Computed values

DFT-HSE06 gives CoSn4 (space group P4/nbm) (-0.5% (001) biaxial strain) a calculated electronic band gap of 0.00 eV. MS2 gives ordered Sn1.5Ge0.5Pb5 (space group R3m) an electronic DOS in a window of about ±0.4 eV centered on the Fermi energy of 0.260 states/eV per atom. PET-OMat-S (machine-learned potential) gives ordered TaSi0.5Ge0.5 (space group Pmc2_1) a modulus of rigidity (Hill average) of 67.04 GPa, a Hill Young's modulus EH of 179.6 GPa, a Hill-averaged Poisson ratio of 0.339, a longitudinal sound speed in the polycrystalline material of 4.813 km s⁻¹, a vt (polycrystal) of 2.373 km s⁻¹ and a θD from elastic constants of 313.9 K. optB88-vdW gives LaAu (space group Pm-3m) a formation enthalpy of -0.76 eV atom⁻¹. DFT-HSE06 predicts that omega-phase Ti has an electronic DOS in a window of about ±0.2 eV centered on the Fermi energy of 0.419 states/eV per atom and a mean carrier speed at the Fermi energy of 2.605 10⁵ m/s. AK13 predicts that B-Ta2O5 (space group C2/c) (-4.5% strain applied along the [100] axis) (remark: doubtful) has a hole eff. mass (directional harmonic avg.) of 9.041 m₀. DFT (LDA) predicts that TaRhCu4 (space group F-43m) has an electronic DOS in a window of about ±0.2 eV centered on the Fermi energy of 0.335 states/eV per atom. DFT-PBEsol gives InAlPAs (space group Pmm2) (-1.5% uniaxial strain along [001]) a lattice parameter a of 4.089 Å, a unit cell dimension b of 4.116 Å, a c of 5.684 Å, a density of 4.300 g/cm3, a mean nearest-neighbour (NN) spacing of 2.448 Å and a distance from indium to the closest atom in its first coordination shell of 2.540 Å.